{"formula": "Zr3GaO", "sg": "Cmcm", "case": "neutral V_O, 30-atom cell, from the pure elements", "xc": "SevenNet-0 (machine-learned potential)", "E_f [eV]": 5.89}
{"formula": "Nb2WAlC2", "sg": "P3m1", "case": "neutral V_Nb (site 4 of 4), 48-atom cell, from the pure elements", "xc": "r2SCAN+SOC", "E_f [eV]": 4.07}
{"formula": "BaSrAgSb", "sg": "F-43m", "case": "neutral Sr-on-Sb antisite, 32-atom cell, from the pure elements", "xc": "r2SCAN+D3(BJ)-ATM", "E_f [eV]": 4.08}
{"formula": "Ta11Ru", "sg": "C2/m", "case": "neutral V_Ta (site 4 of 5), 24-atom cell, Ta-rich", "xc": "MACE-MPA-0 (machine-learned potential)", "E_f [eV]": 3.34}
{"formula": "TiRh2Al", "sg": "I4/mmm", "case": "neutral Ti_Al, 32-atom cell, from the pure elements", "xc": "DFT (PBEsol)", "E_f [eV]": 1.22}
{"formula": "Hf4NbCN4", "sg": "R3m", "case": "neutral V_Hf (site 2 of 4), 30-atom cell, from the pure elements", "xc": "DFT (PBEsol)", "remark": "doubtful: it relaxed to a cell whose proportions differ from the given one's by over 8%", "E_f [eV]": 4.17}
{"formula": "Hf4SiN3", "sg": "P63/mmc", "case": "neutral C_i, 48-atom cell, from the pure elements", "xc": "DFT (PBEsol)", "E_f [eV]": 0.33}
{"formula": "Ag2CrO2", "sg": "P-3m1", "case": "neutral Ag_Cr, 35-atom cell, from the pure elements", "xc": "DFT (PBEsol)", "E_f [eV]": 5.21}
{"formula": "ordered Mg0.5Zn0.5O", "sg": "P-421m", "case": "neutral Zn_Mg (site 2 of 2), 32-atom cell, from the pure elements", "xc": "DFT-LDA", "remark": "doubtful: it includes the strain energy of another functional's geometry", "E_f [eV]": 2.09}
{"formula": "In3Ga5As8", "sg": "R3m", "case": "neutral As vacancy (site 6 of 8), 48-atom cell, from the pure elements", "xc": "r2SCAN+D4+SOC", "remark": "doubtful: it includes the strain energy of another functional's geometry", "E_f [eV]": 3.67}
{"formula": "Sc2MnPd9", "sg": "P4/mmm", "case": "neutral Mn_Pd (site 1 of 4), 24-atom cell, from the pure elements", "xc": "MACE-MPA-0 (machine-learned potential)", "E_f [eV]": 0.15}
{"formula": "TiAu", "sg": "P4/mmm", "case": "neutral H interstitial, 32-atom cell, Au-rich", "xc": "r2SCAN meta-GGA", "E_f [eV]": -0.15}
{"formula": "Pb7Bi4Se13", "sg": "P-1", "case": "neutral Se-on-Bi antisite (site 1 of 2), 48-atom cell, from the pure elements", "xc": "HSE06 hybrid DFT", "remark": "doubtful: it includes the strain energy of another functional's geometry", "E_f [eV]": 2.00}
{"formula": "Hg3ZnSe4", "sg": "I-42m", "case": "neutral Hg vacancy (site 2 of 2), 32-atom cell, from the pure elements", "xc": "r2SCAN meta-GGA", "E_f [eV]": 2.20}
{"formula": "InGa3P4", "sg": "P-4m2", "case": "neutral P-on-In antisite, 32-atom cell, from the pure elements", "xc": "HSE06 hybrid DFT", "E_f [eV]": 2.81}
{"formula": "TiNi2Te3", "sg": "P21/m", "case": "neutral Ti-on-Te antisite (next to 2 Ni and 2 Ti), 24-atom cell, from the pure elements", "xc": "r2SCAN+rVV10", "E_f [eV]": 2.77}
{"formula": "Sc6NiGa2", "sg": "P-62m", "case": "neutral Sc interstitial, 27-atom cell, from the pure elements", "xc": "DFT (PBEsol)", "remark": "doubtful", "E_f [eV]": 0.95}
{"formula": "Ta3Mo", "sg": "P4/nmm", "case": "neutral V_Ta (next to 4 Mo and 10 Ta), 32-atom cell, Ta-rich", "xc": "DFT-LDA", "remark": "doubtful: it includes the strain energy of another functional's geometry", "E_f [eV]": 4.35}
{"formula": "NbRu3Si2", "sg": "P4/mmm", "case": "neutral Nb_Ru (13-fold site), 24-atom cell, from the pure elements", "xc": "DFT (PBEsol)", "E_f [eV]": 1.35}
{"formula": "La5Pd2Ga", "sg": "Fmmm", "case": "neutral Ga_i, 32-atom cell, from the pure elements", "xc": "r2SCAN meta-GGA", "E_f [eV]": -0.34}
{"formula": "ordered In0.375Al0.625P0.125As0.875", "sg": "Pm", "case": "neutral V_Al (site 2 of 5), 32-atom cell, from the pure elements", "xc": "r2SCAN meta-GGA", "E_f [eV]": 4.30}
{"formula": "Y8CGe3Te4", "sg": "R-3m", "case": "neutral V_Te (site 2 of 2), 32-atom cell, from the pure elements", "xc": "SOGGA", "remark": "doubtful: it includes the strain energy of another functional's geometry", "E_f [eV]": 3.69}
{"formula": "Lu2Si2O7", "sg": "P41212", "case": "neutral Si vacancy, 44-atom cell, from the pure elements", "xc": "HSE06 hybrid DFT", "E_f [eV]": 13.49}
{"formula": "ordered Si0.5Ge0.25Sn0.25", "sg": "Imm2", "case": "neutral V_Si (next to 1 Ge, 1 Si and 2 Sn), 32-atom cell, from the pure elements", "xc": "PET-MAD-S 1.6 (machine-learned potential)", "E_f [eV]": 1.75}
{"formula": "Y2SiMoO8", "sg": "C2", "case": "neutral Mo_i, 24-atom cell, from the pure elements", "xc": "LAK", "remark": "doubtful: it includes the strain energy of another functional's geometry", "E_f [eV]": 3.60}
{"formula": "hexagonal zinc indium sulfide", "sg": "P63mc", "case": "neutral V_In (4-fold site), 42-atom cell, from the pure elements", "xc": "PET-OMat-S+D3(BJ) (machine-learned potential)", "E_f [eV]": 3.89}
{"formula": "CoCu2Al3", "sg": "P3m1", "case": "neutral Co_Al (next to 9 Al and 3 Co), 54-atom cell, from the pure elements", "xc": "DFT (PBEsol)", "E_f [eV]": -0.05}
{"formula": "ordered Sn0.25Si0.25Ge0.5", "sg": "Amm2", "case": "neutral V_Sn (next to 4 Ge), 32-atom cell, from the pure elements", "xc": "HSE06 hybrid DFT", "remark": "doubtful: it includes the strain energy of another functional's geometry", "E_f [eV]": 2.62}
{"formula": "FeNiSb6", "sg": "C2/m", "case": "neutral Sb_i, 32-atom cell, from the pure elements", "xc": "vdW-DF2", "remark": "doubtful: it includes the strain energy of another functional's geometry", "E_f [eV]": 2.95}
{"formula": "Mn6Ge2P", "sg": "P-62m", "case": "neutral V_Ge, 27-atom cell, from the pure elements", "xc": "DFT (PBEsol)", "remark": "doubtful: it relaxed to a cell whose proportions differ from the given one's by over 8%", "E_f [eV]": 2.74}
{"formula": "CsNaHgTe2", "sg": "C2/m", "case": "neutral V_Hg, 30-atom cell, from the pure elements", "xc": "r2SCAN+D4", "remark": "doubtful: it includes the strain energy of another functional's geometry", "E_f [eV]": 2.13}
{"formula": "Ca2HfTaN4", "sg": "P2/m", "case": "neutral N interstitial, 32-atom cell, from the pure elements", "xc": "BEEF-vdW", "remark": "doubtful: it includes the strain energy of another functional's geometry", "E_f [eV]": 3.04}